{"formula": "Bi2WO6", "sg": "Aea2", "case": "at p = 6 GPa", "xc": "TASK", "calculated energy gap [eV]": 2.5}
{"formula": "SrCaPb2TeSeS2", "sg": "Pm", "xc": "HSE06", "ΔEf [eV per atom]": -1.3}
{"formula": "CuMgZnAlS4", "sg": "I-4", "xc": "LDA (VWN)", "remark": "doubtful: it includes the strain energy of another functional's geometry", "excess enthalpy over a mechanical mixture of I-42m CuZn2AlS4 and I-42m CuMg2AlS4 [meV/atom]": 1.490}
{"formula": "GaSbAs2", "sg": "R-3m", "xc": "PBEsol", "directionally averaged resistivity–mean free path product [10⁻¹⁶ Ω m²]": 9.773, "resistivity–mean free path product in the basal plane [10⁻¹⁶ Ω m²]": 10.11, "ρλ along the c-axis [10⁻¹⁶ Ω m²]": 9.156, "Poisson's ratio (Voigt–Reuss–Hill average)": 0.273, "polycrystalline longitudinal sound velocity [km s⁻¹]": 4.455, "transverse elastic wave velocity in the polycrystal [km s⁻¹]": 2.490}